Calculated properties

r2SCAN ΔSCF predicts that a Cu–Ca defect pair (Cu_i–Ca_Hf) in monoclinic HfO2 (charge -1, atom: Cu with 4 O at 1.88 to 2.37 Å, 3 Hf at 2.63 to 2.84 Å and 1 Ca at 2.68 Å, part of the defect) (remark: such values missed their lab check, which had only other elements) has a core-level Cu 2p binding-energy shift (relative to Cu on Hf's site at charge -3) of 2.69 eV, an initial-state part of the Cu 2p shift (relative to Cu on Hf's site at charge -3) of 3.00 eV and a final-state (screening) part of the Cu 2p shift (relative to Cu on Hf's site at charge -3) of -0.31 eV.